Calculated properties

Formula & Method & Remark & Result \\
\hline
a-Si0.9Mg0.1O1.9/SiGe3 & r2SCAN with hybrid band edges & a learned potential made the glass; this method failed its lab check & CBO (Si0.9Mg0.1O1.9 relative to SiGe3) 3.757 eV; VBO (SiGe3 relative to Si0.9Mg0.1O1.9) 4.295 eV \\
Pm-3m LaPb3(111) on P63mc CdBr2(0001) [4H polytype] & r2SCAN+rVV10 & this method failed a lab check: work of separation & interface separation energy 0.35 J/m^2 \\
F-43m ZnSe(100) on Pm-3m KMgF3(100) & r2SCAN+rVV10 with HSE06 band edges & - & VBO (ZnSe relative to KMgF3) 3.95 eV; CBO (ZnSe relative to KMgF3) -3.51 eV \\
Al(110) contact to 1L-TiS3 & r2SCAN+rVV10 & the sheet didn't stay whole & unrelaxed separation energy per unit area 1.819 J/m^2; interfacial spacing 2.167 Å; WF of the contact 4.130 eV; shift of the vacuum level caused by the 2D overlayer 0.842 eV \\
cubic HfC(100)/zinc-blende BeTe(110) Schottky contact & r2SCAN+rVV10 with HSE06 band edges & this method failed a lab check: a barrier's change between two metals on one substrate & ΦBn 2.41 eV; ΦBp -0.03 eV \\
VGe2 on 3C-SiC(100) & r2SCAN with HSE06 band edges & this method failed its lab check & ΦBn 0.33 eV; ΦBp 1.89 eV \\
Bi3Hf gate on a-HfO2 & r2SCAN with HSE06 band edges & a learned potential made the glass; doubtful & ΦBp 4.065 eV \\
trigonal CaCd2As2(0001) on a rhombohedral TlErS2(0001) substrate & r2SCAN+rVV10 & - & interface separation energy 0.29 J/m^2; shortest interatomic distance across the interface 2.95 Å; interfacial dipole shift 0.33 eV \\
P4/nmm BiOCl(001) on P42/mnm RuO2(110) & r2SCAN+rVV10 & an idealized interface; this method failed its lab check & frozen-ion A/C of the interface 3.7 m²/F; clamped-ion EOT penalty 1.3 Å \\
Au(111)/rock salt-structured BaO(001) & r2SCAN+rVV10 with HSE06 band edges & - & ΦBn 2.64 eV \\
rutile RuO2(110) on a NaCl-type ErAs(100) substrate & r2SCAN+rVV10 & - & interface separation energy 1.95 J/m^2; shortest interatomic distance across the interface 2.04 Å; contact potential 1.44 eV \\
NbRh on H-terminated diamond(111) & r2SCAN with HSE06 band edges & this method failed its lab check & ΦBn 4.09 eV; ΦBp 1.20 eV \\